Computed values

compound  space group  method  CIE 1976 lightness  a* coordinate in CIELAB color space  color parameter b*  C* (CIELAB color)
Sc3HfTi2N6  C2/m  DFT (r2SCAN)  50  21  1  21
La3YBi4  Cmmm  r²SCAN+rVV10  69  0.00  -1  1
Ti4CuSnC2  P-6m2  DFT (r2SCAN)  74  3  0.00  4
Y6AlTe5  C2/m  r²SCAN+rVV10  63  -3  9  9
Ni5Rh4  I4/mmm  DFT (r2SCAN)  88  -1  2  2
Mn3InC  Pm-3m  DFT (r2SCAN)  75  0.00  3  3
CaLaPd6  P-6m2  DFT (r2SCAN)  74  -1  2  2
ScCuAl2  Cmcm  DFT (r2SCAN)  80  1  3  3
SnSbSe4  P2/m  r²SCAN+rVV10  65  -2  -1  2
V3MnRu2  P4/mmm  DFT (r2SCAN)  80  0.00  1  1
MgTi5Mn4  P4/mmm  DFT (r2SCAN)  78  -1  1  1
DyRh2Si2  I4/mmm  DFT (r2SCAN)  79  -5  13  13